triclinic Zr3S2Te2Se2 (P1, no. 1) (P1 atomic arrangement with 40% mixed pairs) was studied in LDA (remark: doubtful: it includes the strain energy of another functional's geometry), where its formation enthalpy equals -1.35 eV per atom. Within PET-OMat-S (machine-learned potential), V7Ir (I4/mmm) is found to have a formation enthalpy of -0.28 eV per atom. monoclinic NbAs2 (C2/m, no. 12) (starting from the C2 structure) was studied in MS2 (remark: doubtful: it includes the strain energy of another functional's geometry), where its formation enthalpy equals -0.62 eV per atom. Within HSE06, CoTeCl (C2/m) (remark: doubtful: it includes the strain energy of another functional's geometry) is found to have a formation enthalpy of -0.50 eV per atom. tetragonal Rb2IrCl2Br4 (I4/mmm, no. 139) was studied in SevenNet-0 (machine-learned potential), where its formation enthalpy equals -1.19 eV per atom. Within PBEsol, rhombohedral Mn3Sn2Se2 (R-3m, no. 166) is found to have a formation enthalpy of -0.25 eV per atom. hexagonal HfS (P63/mmc, no. 194) was studied in HSE06, where its formation enthalpy equals -1.52 eV per atom. rhombohedral Ir3AlB (R-3m, no. 166) was studied in PBEsol, where its formation enthalpy equals -0.35 eV per atom. Within PBEsol, rhombohedral Sr2AuAl (R3m, no. 160) is found to have a formation enthalpy of -0.47 eV per atom. Within SCAN, BeTiIrGa (F-43m) is found to have a formation enthalpy of -0.68 eV per atom. tetragonal ScAu6Bi (P4/mmm, no. 123) was studied in HSE06 (remark: doubtful: it includes the strain energy of another functional's geometry), where its formation enthalpy equals -0.24 eV per atom. Within PBEsol, VIrCoSn (F-43m) is found to have a formation enthalpy of -0.13 eV per atom. MgTiO3 (R32) (R32 order with 12% unlike pairs) was studied in SCAN+rVV10 (remark: doubtful: it includes the strain energy of another functional's geometry), where its formation enthalpy equals -3.18 eV per atom. In the lab, MgTiO3 (R-3) shows a formation enthalpy of -1571.8 kJ/mol (298 K). Within WC, Co2V2O7 (C2/c) (remark: doubtful: it includes the strain energy of another functional's geometry) is found to have a formation enthalpy of -1.81 eV per atom. Pb2ZrO4 (I4/mmm) was studied in HSE06, where its formation enthalpy equals -2.03 eV per atom. orthorhombic In8P3Sb5 (C222, no. 21) was studied in r²SCAN, where its formation enthalpy equals 0.06 eV per atom.